Computed values

formula; space group; system; functional; remark; result
clean m-HfO₂(1̄11); -; "C atom (bonded to H and 2 C; one of 2 alike) of intact adsorbed thiophene, coverage 0.76 per nm²"; PBEsol ΔSCF on r²SCAN+rVV10 geometries; its lab check passed, but had no case like this; core-level C 1s binding energy (from the vacuum level of the adsorbate-free surface, calibrated to one measured line) 290.30 eV
5-layer stack of InSe in AbbA BccB AbbA BccB CaaC stacking; -; sites lettered from the bottom, anions in capitals; r²SCAN+rVV10; not checked against measurements; "conduction band minimum relative to the vacuum above (at Γ) -4.576 eV; share of the conduction band minimum on layer 1 from the bottom 14 %; share of the conduction band minimum on layer 2 from the bottom 24 %; share of the conduction band minimum on layer 3 from the bottom 26 %; share of the conduction band minimum on layer 4 from the bottom 22 %; share of the conduction band minimum on layer 5 from the bottom 14 %"
Si₂Cl₆ on the Ni-terminated (100) surface of δ-Ni₂Si (axes b < a < c) bearing 3.8 CO species per nm²; -; 1.05 nm² cell; RPBE//rev-vdW-DF2; the same calculation in rev-vdW-DF2 missed its lab check on clean surfaces; adsorption energy (negative if bound) 0.42 eV
amorphous In-Ga-Zn-O (In:Ga:Zn = 2:3:1); -; "O atom (bonded to 2 In and 1 Ga; 2.85 Å from the defect) at interstitial H (charge -1; as H on metal; nearest metals Ga at 1.7 Å, Zn at 1.7 Å, Ga at 2.5 Å, In at 3.5 Å and In at 3.6 Å)"; LAK on r²SCAN geometries; "such values missed their lab check; a learned potential made the glass; usually not the lowest form at this charge; includes a lasting rearrangement of the glass"; quadrupole coupling C_Q of ¹⁷O 4.82 MHz
protonolysis reaction Ta(CH₃)₃Cl₂(g) + PH₃(g) → Ta(CH₃)₂(PH₂)Cl₂(g) + CH₄(g); -; -; ωB97X-D3(BJ); -; "reaction entropy at 298 K and 1 bar 1.8 J/(mol K); zero-point contribution to the reaction enthalpy 7.3 kJ/mol"
SrZrO₃ (perovskite, 8 f.u.) with Er-for-Zr substitution (×2) and O vacancy (×1); -; lowest arrangement found, stress-free, space group Pm, pseudocubic axes a ≤ b ≤ c; GGA-PBEsol; "not checked against measurements; includes local shifts around the defects"; "mean polar displacement of Zr along a 0.000 Å; mean polar displacement of Zr along b 0.026 Å; mean polar displacement of Zr along c 0.027 Å"
Ge-Si bond oxidation in SiGe (modeled as a Ge(OH)₂F-SiH₃ cluster) by peracetic acid (PAA) in aqueous solution; -; 3 further explicit waters, etchant at 1 mol/L, multistep oxidation; r²SCAN-D4/SMD//B3LYP-D4; "this method missed its lab check; ωB97M-V's barriers for Ge and SiGe are far above those from measured etch rates"; "Gibbs energy barrier at 25 °C (largest rise from the reactants or any minimum reached first) 53.4 kJ/mol; log10 of the Eyring rate per bond in s⁻¹ (25 °C, 1 mol/L of etchant) 3.4"
MgO; Fm-3m; Ga on Mg's site next to Ti on Mg's site, charge 0, spin 1/2, about C2v symmetry; r²SCAN on HSE06 geometries; this charge is never the stable one; "net spin on all the Ga atoms -0.05 electrons; net spin on all the Mg atoms 0.02 electrons; net spin on all the O atoms 0.06 electrons; net spin on all the Ti atoms 0.97 electrons"